Computed values

r2SCAN+rVV10 gives the reaction Si-N + HBr → Si-Br + H-N of one molecule with one Si-N bond in amorphous phase of Hf$_2$Si$_2$O$_5$N$_2$ (single bond of length 1.78 Å chosen for a low saddle-point energy, nearest neighbours 2 O and 2 N for the attacked Si, 1 Si and 3 Hf for the leaving N, angles to the bond at the latter 98°, 112° and 136°) (remark: a learned potential made the glass; other bonds change too; the highest of 2 saddles; rough, as the saddle's unstable mode wasn't resolved; a higher saddle may lie on the way) a ZPE(TS) − ZPE(free gas) − ZPE(empty glass) of 0.12 eV.
r2SCAN+rVV10 gives the etch step (*NH)2(*O)SiF + HF(g) + NH3(g) → (*NH)2SiF2 + *OH + NH3(g) (HF breaking the Si-O back bond, with NH3 as the proton's relay; NH in place of two of the site's O neighbours) on hydroxylated (101) face of α-cristobalite (SiO$_2$) bearing 4.9 Q³ silanols per nm² (periodic slab with a lateral area of 1.63 nm²) (remark: the saddle covers only a later part of the step) a transition-state ZPVE relative to that of the separated reactants of 0.25 eV.
r2SCAN+rVV10 gives the reaction Si-H + H2 → Si-H + H2 of one molecule with one Si-H bond in SiN:H (Si-rich, amorphous, H content 13 at.%, model Si$_{52}$N$_{56}$H$_{16}$) (for one typical Si–H bond of length 1.48 Å, with Si bound to 1 H and 3 N and the departing H bound to 1 Si) (remark: the glass is a bond-switching model; other bonds change too) a ZPE(TS) − ZPE(free gas) − ZPE(empty glass) of 0.11 eV.
r2SCAN+rVV10 gives the reaction Ge-Ge + H2O → Ge-OH + H-Ge of one molecule with one Ge-Ge bond in amorphous phase of GeSe (at one 2.59 Å Ge–Ge bond chosen for both a low-energy transition state and a low-energy product, with the attacked Ge bonded to 2 Se and 1 Ge and the leaving Ge bonded to 3 Se and 1 Ge at 107°, 116° and 122° to the bond) (remark: a learned potential made the glass; the highest of 2 saddles) a ZPE(TS) − ZPE(free gas) − ZPE(empty glass) of 0.04 eV.
r2SCAN+rVV10 gives the reaction P-O + CH3OH → P-OCH3 + H-O of one molecule with one P-O bond in BPSG (Si$_{28}$B$_6$P$_4$O$_{75}$ model, Si:B:P = 14:3:2) (single representative site, bond length 1.57 Å, bond angle 163° at the leaving O, nearest neighbors 4 O for the attacked P and 1 P and 1 Si for the leaving O) (remark: the glass is a bond-switching model; other bonds change too; the highest of 2 saddles; the H passes by way of another atom; rough, as the saddle's unstable mode wasn't resolved; a higher saddle may lie on the way) a ZPE(TS) − ZPE(free gas) − ZPE(empty glass) of 0.07 eV.
r2SCAN+rVV10 gives the reaction Zr-O + H2 → Zr-H + H-O of one molecule with one Zr-O bond in amorphous Zr2Al2O7 (at one 2.12 Å bond picked for a low transition state, with the attacked Zr bonded to 6 O, and the leaving O to 2 Al and 1 Zr at angles of 108° and 130° to the bond) (remark: a learned potential made the glass; rough, as the saddle's unstable mode wasn't resolved; the attacked bond doesn't fully break) a ZPE(TS) − ZPE(free gas) − ZPE(empty glass) of 0.12 eV.
r2SCAN+rVV10 gives the etch step *Ta + *OH + HF(g) → *Ta-F + H2O(g) (HF turning OH into H2O) on OH-terminated amorphous Ta$_2$O$_5$ (4.7 OH nm⁻²) (one Ta whose initial Ta–O distances are 1.90, 1.90, 1.90, 2.04, 2.09, 2.10 Å, in a 1.27 nm² cell) (remark: one patch of a glass that a learned potential made; the saddle covers only a later part of the step; the surface is metastable, as it has a lower form) a transition-state ZPVE relative to that of the separated reactants of 0.07 eV.
r2SCAN+rVV10 gives the reaction Si-C + HBr → Si-Br + H-C of one molecule with one Si-C bond in Si$_{32}$C$_{16}$O$_{48}$H$_{32}$ model of organosilicate glass (SiCOH) in which one bridge in four is CH$_2$ (attack at the Si of one SiO2C2 unit, 1.87 Å bond picked for low saddle-point energy, leaving C attached to 2 H and 2 Si at 109°, 110° and 111° to this bond) (remark: the glass is a bond-switching model; the highest of 2 saddles; rough, as the saddle's unstable mode wasn't resolved) a ZPE(TS) − ZPE(free gas) − ZPE(empty glass) of 0.09 eV.
r2SCAN+rVV10 predicts that the ligand transfer F* + SiF2Cl2 → Cl* + SiF3Cl, which hands Cl to a top La atom (originally bonded to 9 F) on (0001) facet of LaF$_3$ (lateral cell area of 1.33 nm²) (remark: other bonds change too; the saddle covers only a later part of the step) has a difference in zero-point vibrational energy between the transition state and the separated reactants of 0.03 eV.
r2SCAN+rVV10 gives the reaction Se-Se + H2 → Se-H + H-Se of one molecule with one Se-Se bond in amorphous phase of GeSe$_2$ (at one 2.31 Å bond picked for a low transition state and for a low product, with the attacked Se bonded to 1 Se and 1 Ge, and the leaving Se to 1 Se and 1 Ge at an angle of 100° to the bond) (remark: a learned potential made the glass; other bonds change too; the highest of 2 saddles; a higher saddle may lie on the way) a ZPE(TS) − ZPE(free gas) − ZPE(empty glass) of 0.07 eV.
r2SCAN+rVV10 gives the reaction In-O + H2 → In-H + H-O of one molecule with one In-O bond in amorphous phase of In$_2$O$_3$ (at one 2.13 Å bond chosen for a low-lying TS, where the attacked In has 5 O neighbors and the leaving O has 4 In, at 102°, 112° and 141° to the bond) (remark: a learned potential made the glass; other bonds change too; reducing the cations instead may be far more favourable; includes a lasting rearrangement of the glass) a ZPE(TS) − ZPE(free gas) − ZPE(empty glass) of 0.15 eV and a zero-point energy correction to the reaction energy (relative to the free gas and the empty glass) of 0.17 eV.
r2SCAN+rVV10 predicts that the reaction Ti-O + CH3OH → Ti-OCH3 + H-O of one molecule with one Ti-O bond in amorphous phase of TiO$_2$ (attack on Ti bonded to 5 O, cleaving one 1.93 Å bond to O that bridges 2 Ti at 155°, site chosen for low product energy) (remark: a learned potential made the glass; other bonds change too; the attacked bond doesn't fully break; includes a lasting rearrangement of the glass) has a ZPE(TS) − ZPE(free gas) − ZPE(empty glass) of -0.01 eV and a zero-point energy correction to the reaction energy (relative to the free gas and the empty glass) of 0.09 eV.
r2SCAN+rVV10 gives the reaction P-O + H2S → P-SH + H-O of one molecule with one P-O bond in phosphosilicate glass (PSG) with P:Si = 1:8 (Si$_{32}$P$_4$O$_{74}$ model) (one site chosen for a low-lying TS, bond length 1.58 Å, attacked P neighbors: 4 O, leaving O neighbors: 1 P + 1 Si, P–O–Si angle: 143°) (remark: the glass is a bond-switching model; other bonds change too; the highest of 2 saddles; rough, as the saddle's unstable mode wasn't resolved; a higher saddle may lie on the way) a ZPE(TS) − ZPE(free gas) − ZPE(empty glass) of 0.12 eV.
r2SCAN+rVV10 predicts that the reaction Si-N + CH3OH → Si-OCH3 + H-N of one molecule with one Si-N bond in amorphous phase of Si$_2$N$_2$O (single bond of length 1.72 Å chosen for a low saddle-point energy, nearest neighbours 1 O and 3 N for the attacked Si and 3 Si for the leaving N, angles to the bond at the latter 87° and 122°) (remark: a learned potential made the glass; the attacked bond doesn't fully break) has a ZPE(TS) − ZPE(free gas) − ZPE(empty glass) of 0.00 eV and a zero-point energy correction to the reaction energy (relative to the free gas and the empty glass) of 0.12 eV.
r2SCAN+rVV10 predicts that the reaction Al-N + H2S → Al-SH + H-N of one molecule with one Al-N bond in amorphous phase of AlN (at one 1.84 Å bond chosen for a low-lying TS, where the attacked Al has 4 N neighbors and the leaving N has 4 Al, at 87°, 119° and 125° to the bond) (remark: a learned potential made the glass; other bonds change too; the attacked bond doesn't fully break) has a ZPE(TS) − ZPE(free gas) − ZPE(empty glass) of 0.09 eV and a zero-point energy correction to the reaction energy (relative to the free gas and the empty glass) of 0.21 eV.
r2SCAN+rVV10 predicts that the reaction Si-C + HBr → Si-Br + H-C of one molecule with one Si-C bond in silicon oxycarbide (amorphous, 9 at% C, 0 at% H, model formula Si$_{42}$C$_{10}$O$_{64}$) (Si–C 1.85 Å, one bond taken as typical, target Si linked to 3 O and 1 C, outgoing C linked to 4 Si at 106°/114°/122° to the bond) (remark: the glass is a bond-switching model; the highest of 3 saddles; rough, as the saddle's unstable mode wasn't resolved; a higher saddle may lie on the way; the search may have missed a lower form) has a ZPE(TS) − ZPE(free gas) − ZPE(empty glass) of 0.11 eV.
r2SCAN+rVV10 predicts that the etch step (*N)2(*NH)Si(NH2) + HF(g) + NH3(g) → (*N)(*NH)SiF(NH2) + *NH + NH3(g) (HF breaking the Si-N back bond (to *N), with NH3 as the proton's relay) on amorphous Si3N4 with 4.3 NH2 and 4.3 NH per nm² (at the Si that starts bonded to N at 1.71, N at 1.71, N at 1.81 and N at 1.85 Å, whose 1.81 Å bond breaks, 1.16 nm² cell) (remark: one patch of a glass that a learned potential made; one site of one small amorphous model; the surface is metastable, as it has a lower form) has a transition-state ZPVE relative to that of the separated reactants of 0.19 eV.
r2SCAN+rVV10 gives the etch step *Sn + *OH + HCl(g) + H2O(g) → *Sn-Cl + H2O(g) + H2O(g) (HCl turning OH into H2O, with H2O as the proton's relay) on hydroxylated rutile SnO2(110), with 4.7 terminal OH and 4.7 bridging OH per nm² (periodic slab with a lateral area of 1.29 nm²) (remark: sensitive to the slab's thickness) a transition-state ZPVE relative to that of the separated reactants of 0.23 eV, a zero-point correction ΔE$_{ZPE}$ to the adsorption energy of the co-adsorbed reactant pair of 0.17 eV and a ΔZPE of reaction (isolated reactants to isolated products) of 0.04 eV.